Computed values

Q: What does PET-MAD-S 1.6 (machine-learned potential) give for NbW3CN3 (P3m1)?
A: The C44 is 109.9 GPa.

Q: What does PET-MAD-S 1.6 (machine-learned potential) give for tetragonal CdZnS₂ (P4̄m2, tetragonal)?
A: The C44 is 32.25 GPa, the ν (Hill average) is 0.347, the longitudinal wave speed c_L in a polycrystal is 4.647 km/s, the polycrystalline transverse sound velocity is 2.251 km/s and the θ_D from elastic constants is 267.6 K.

Q: What does PBE+D3(BJ) give for BiSbSe3 (R3m)?
A: The C44 is 30.24 GPa.

Q: What does PET-OMat-S (machine-learned potential) give for tetragonal La₂AuZn (P4/mmm, tetragonal)?
A: The C44 is 21.55 GPa, the ν (Hill average) is 0.332, the longitudinal wave speed c_L in a polycrystal is 3.035 km/s, the polycrystalline transverse sound velocity is 1.523 km/s and the θ_D from elastic constants is 169.9 K.

Q: What does EAM (force field) give for trigonal Fe₅Ni (P3̄m1, trigonal)?
A: The C44 is 32.57 GPa, the ν (Hill average) is 0.367, the longitudinal wave speed c_L in a polycrystal is 4.525 km/s, the polycrystalline transverse sound velocity is 2.073 km/s and the θ_D from elastic constants is 306.6 K.

Task: estimate the MACE-MPA-0 (machine-learned potential) result for rhombohedral YInGa₂O₆ (R3, rhombohedral).
Answer: C44 60.30 GPa, ν (Hill average) 0.326, longitudinal wave speed c_L in a polycrystal 6.391 km/s, polycrystalline transverse sound velocity 3.247 km/s and θ_D from elastic constants 473.2 K

Q: What does MACE-MPA-0 (machine-learned potential) give for rhombohedral TiTaCSi (R3m, rhombohedral)?
A: The C44 is 54.05 GPa, the ν (Hill average) is 0.337, the longitudinal wave speed c_L in a polycrystal is 5.462 km/s, the polycrystalline transverse sound velocity is 2.707 km/s and the θ_D from elastic constants is 379.6 K.

Task: estimate the PET-OMat-S (machine-learned potential) result for Hf4Al2CN (P-3m1).
Answer: C44 99.97 GPa